With r2SCAN+rVV10, we obtain for glassy Si19.9Ca7.2Zr6.2B2.9O63.8 (remark: a learned potential made the glass; this method failed its lab check; its conductivities tend to be low) an AF thermal conductivity at 100 K of 0.407 W/m·K, an AF thermal conductivity at 150 K of 0.542 W/m·K, an AF thermal conductivity at 200 K of 0.631 W/m·K, an AF thermal conductivity at 250 K of 0.693 W/m·K, an AF thermal conductivity at 400 K of 0.802 W/m·K and an AF thermal conductivity at 500 K of 0.842 W/m·K.
With r2SCAN+rVV10, we obtain for glassy Si28.7Ge4.7O66.7 (remark: a learned potential made the glass; this method failed its lab check; its conductivities tend to be low) an AF thermal conductivity at 100 K of 0.453 W/m·K, an AF thermal conductivity at 150 K of 0.615 W/m·K, an AF thermal conductivity at 200 K of 0.723 W/m·K, an AF thermal conductivity at 250 K of 0.800 W/m·K, an AF thermal conductivity at 400 K of 0.938 W/m·K and an AF thermal conductivity at 500 K of 0.988 W/m·K.
Calculations on glassy Ti28.2La6.2O65.6 with r2SCAN+rVV10 (remark: a learned potential made the glass; this method failed its lab check; its conductivities tend to be low) yield an AF thermal conductivity at 600 K of 1.25 W/m·K.
With r2SCAN+rVV10, we obtain for glassy Hf22Al6.2Zr6.2O65.6 (remark: a learned potential made the glass; this method failed its lab check; its conductivities tend to be low) an AF thermal conductivity at 100 K of 0.404 W/m·K, an AF thermal conductivity at 150 K of 0.573 W/m·K, an AF thermal conductivity at 200 K of 0.705 W/m·K, an AF thermal conductivity at 250 K of 0.802 W/m·K, an AF thermal conductivity at 400 K of 0.962 W/m·K and an AF thermal conductivity at 500 K of 1.01 W/m·K.